At the PET-OMat-S (machine-learned potential) level, ordered Cd0.8Zn0.2S0.8Se0.2 (R3m) ((0001) in-plane biaxial strain of +3.6%, no out-of-plane cell relaxation) shows a strain energy per atom of 23.57 meV/atom and an average of the two in-plane principal stresses (tension taken as positive) of 3.780 GPa.
According to r2SCAN+rVV10, CoZnSn2O6 (R3) has a cell volume per atom of 11 A^3/atom.
According to r2SCAN+SOC, W6AlGa2C3 (Cm) has a density of electronic states g(E) within roughly 0.4 eV on either side of the Fermi level of 0.565 states/eV per atom and a W2GaC–W2AlC mixing energy (R3m endmembers as reference) of 2.637 meV/atom.
At the PET-OMAD-S (machine-learned potential) level, SrCaZnAs2 (Cmc21) ((100) in-plane biaxial strain of +1.6%, no out-of-plane cell relaxation) shows a strain energy per atom of 3.685 meV/atom and an average of the two in-plane principal stresses (tension taken as positive) of 1.468 GPa.